Task: estimate the MACE-MPA-0 (machine-learned potential) result for Cu2Sb-type manganese aluminum germanide(001) (space group P4/nmm, #129) (5.8 Å film).
Answer: surface energy 1.40 J/m²

Task: estimate the revPBE result for the (10-10) surface of MgCdZnTe3 (space group P63mc) (11.6 Å film).
Answer: electron affinity 3.52 eV

Task: estimate the PBE+D3(BJ) result for a freestanding sheet of rhombohedral BiSbSTe$_{2}$ (space group R3m, #160) (3 layers).
Answer: mean distance to the nearest neighbour 2.940 Å, height between the outermost atoms 26.70 Å and mean spacing of the layers 9.745 Å

Task: estimate the GGA-PBE result for the (11-20) surface of wurtzite GaP (space group P63mc) (3.9 Å film).
Answer: electron affinity 3.79 eV
In experiments on GaP (F-43m), the electron affinity is 4 eV (300 K).

Q: What does GGA-PBEsol give for a neutral missing O atom (next to 2 Nb) in tetragonal Pb$_{2}$TiNbO$_{6}$ (space group P4/mmm, #123) (30-atom cell)?
A: The mean outward shift of the defect site's first shell of neighbours is 0.056 Å and the largest shift of a host atom is 0.189 Å.

Task: estimate the revPBE+D3(BJ) result for a freestanding sheet of Bi$_{2}$BrCl$_{2}$I$_{3}$ (remark: doubtful).
Answer: electron affinity 4.02 eV

Task: estimate the GGA-PBEsol result for a Mg dopant on a Ti site in cubic TiCo (space group Pm-3m, #221) (1 in 16).
Answer: density of states within about 0.4 eV of the Fermi level 0.995 states/eV per atom, spin polarisation near the Fermi level 15.38 %, net spin moment of the cell 9.68 μB and largest spin moment on one atom 0.736 μB

Task: estimate the GGA-PBEsol result for an As dopant on a Si site in rhombohedral ordered MnSi$_{0.75}$Ge$_{0.25}$ (space group R3, #146) (8.33% As) (remark: doubtful: the average over energy may be far from the value at the Fermi level itself, and can even change the other way).
Answer: spin polarisation near the Fermi level -21.57 %

Q: What does GGA-PBE give for ε-iron monosilicide(001) (6.6 Å film) (remark: doubtful: it includes the strain energy of another functional's geometry)?
A: The surface energy is 2.35 J/m².

Task: estimate the GGA-PBEsol result for hexagonal NbCo$_{6}$Ge$_{6}$(10-11) (space group P6/mmm, #191) (3.7 Å film).
Answer: density of states within about 0.2 eV of the Fermi level 0.908 states/eV per atom

Q: What does MEAM (force field) give for rhombohedral PtCu$_{4}$ (space group R-3m, #166)?
A: The volume is 12.7 Å³ per atom.

Task: estimate the GGA-PBEsol result for cubic trichromium silicide(110) (space group Fm-3m, #225) (6.0 Å film) (remark: doubtful).
Answer: magnetic moment 0.45 μB per atom